{"compound": "SnSi3", "space_group": "P3m1", "method": "PET-OMat-S (machine-learned potential)", "atomic volume [A^3/atom]": 24.0}
{"compound": "rutile-type IrO2", "system": "gallium incorporated on the iridium sublattice (Ga_Ir), site fraction 1/8", "method": "LDA", "density of states N(E) averaged over approximately E_F ± 0.4 eV [states/eV per atom]": 0.446}
{"compound": "fluorite-type CoSi2", "space_group": "Fm-3m", "system": "(110) surface, 9.4 Å film", "method": "MACE-MPA-0 (machine-learned potential)", "surface energy σ [J/m2]": 1.61}
{"compound": "CuAu-type NaBi (110) surface", "system": "film 14.4 angstroms in thickness", "method": "AM05", "surface energy σ [J/m2]": 0.35}
{"compound": "Zn3PbSi2Cl18", "system": "2D sheet", "method": "r²SCAN", "electron affinity [eV]": 6.18}
{"compound": "TiNiSi4", "space_group": "R-3m", "method": "PET-OMat-S (machine-learned potential)", "bulk elastic modulus [GPa]": 121}
{"compound": "hexagonal In2GaAlO6", "space_group": "No. 187", "system": "neutral native indium interstitial (In_i), relative to the pure elements, supercell of 30 atoms", "method": "PBE", "ΔE_f [eV]": 5.66}
{"compound": "ferroelectric LiNbO3", "space_group": "R3c", "system": "(11-20) surface, 7.7 Å film", "method": "PBE", "remark": "doubtful: it includes the strain energy of another functional's geometry", "surface energy σ [J/m2]": 1.04}
{"compound": "Cd3SSeTe", "space_group": "P3m1", "method": "PET-OMat-S (machine-learned potential)", "G_VRH [GPa]": 13.67, "Young's modulus E in the Hill approximation [GPa]": 37.05, "stiffness matrix element C11 [GPa]": 63.05, "stiffness matrix element C12 [GPa]": 35.67, "stiffness matrix element C13 [GPa]": 27.78, "stiffness matrix element C33 [GPa]": 75.44}
{"compound": "tetragonal PbSnTe2", "space_group": "No. 123", "system": "antimony incorporated on the tellurium sublattice (Sb_Te) (next to 2 Pb and 4 Sn), site fraction 1/16", "method": "vdW-DF2", "calculated highest occupied to lowest unoccupied eigenvalue gap [eV]": 0.000}
{"compound": "Ti2CN", "space_group": "Cmmm", "system": "(010) surface, 17.0 Å film", "method": "PET-OMAD-S (machine-learned potential)", "surface energy σ [J/m2]": 1.70}
{"compound": "rhombohedral GeSb2Se2Te2", "space_group": "No. 160", "system": "2D sheet, 2-layer", "method": "rev-vdW-DF2", "mean nearest-neighbor separation [Å]": 2.901, "vertical distance between the top and bottom atoms [Å]": 24.29, "average interlayer spacing [Å]": 13.54}
{"compound": "monoclinic TiPtSTe3", "space_group": "No. 6", "system": "selenium incorporated on the tellurium sublattice (Se_Te) (site 2 of 3), site fraction 1/12", "method": "LDA", "density of states N(E) averaged over approximately E_F ± 0.4 eV [states/eV per atom]": 0.295}
{"compound": "BiSbTe3", "space_group": "R3m", "system": "neutral Bi vacancy, 35-atom cell", "method": "r2SCAN+D4", "remark": "doubtful", "total spin magnetic moment of the cell [Bohr magnetons]": 0.172, "largest atomic spin magnetic moment [Bohr magnetons]": 0.020}
{"compound": "beta1-NiZn (110) surface", "space_group": "No. 123", "system": "film 7.5 angstroms in thickness", "method": "LDA", "work function φ [eV]": 4.29}
{"compound": "In4AlPAs4", "space_group": "R3m", "system": "(11-20) surface, 8.6 Å film", "method": "PBE", "mean nearest-neighbor separation [Å]": 2.570, "film thickness measured between the outermost atomic centers [Å]": 7.204, "minimum nearest-neighbour distance [Å]": 2.455}
{"compound": "L12 Cu3Pt (111) surface", "system": "film 10.6 angstroms in thickness", "method": "SCAN", "remark": "doubtful: it includes the strain energy of another functional's geometry", "surface energy σ [J/m2]": 1.66}
{"compound": "rhombohedral Sr2BN2Br", "space_group": "No. 166", "system": "neutral vacancy on the strontium sublattice (V_Sr), 24-atom supercell", "method": "PBEsol", "average outward movement of the atoms coordinating the defect site [Å]": 0.456, "largest atomic shift in the host crystal [Å]": 0.458}
{"compound": "tetragonal Li2Zn2AsP", "space_group": "No. 115", "method": "HSE06@PBE", "calculated electronic band gap [eV]": 1.63}
{"compound": "hexagonal Ni2AsSb", "space_group": "No. 187", "method": "r²SCAN", "density of states N(E) averaged over approximately E_F ± 0.4 eV [states/eV per atom]": 0.527}
{"compound": "Sn2SiC", "space_group": "R3m", "method": "PBE", "density of states N(E) averaged over approximately E_F ± 0.4 eV [states/eV per atom]": 0.207}
{"compound": "trigonal AlBN2 (11-20) surface", "space_group": "No. 156", "system": "film 7.1 angstroms in thickness", "method": "PET-OMAD-S+D3(BJ) (machine-learned potential)", "surface energy σ [J/m2]": 1.53}
{"compound": "Ge9Si25P2", "space_group": "Cm", "system": "far pair", "method": "PBEsol", "defect pairing energy (negative when pairing is favourable) [eV]": -0.036}
{"compound": "trigonal EuZn2PAs", "space_group": "No. 156", "method": "r²SCAN", "magnetic moment [μB per atom]": 1.40}